Computed values

formula & system & functional & remark & size of the quadrupole coupling C_Q of ¹⁷O (mean over 8 sites) [MHz] & size of the quadrupole coupling C_Q of ¹⁷O (lowest of 8 sites) [MHz] & size of the quadrupole coupling C_Q of ¹⁷O (highest of 8 sites) [MHz] & scatter (1σ) of the size of the quadrupole coupling C_Q of ¹⁷O (over 8 sites) [MHz] \\
\hline
In-Ga-Zn oxide (amorphous, 2:3:1 metal atomic ratio) & hydroxyl's O at an O vacancy holding two H (charge +2) & r2SCAN meta-GGA & such values missed their lab check; a learned potential made the glass; some sites include a lasting rearrangement of the glass & 5.97 & 4.87 & 7.32 & 0.77 \\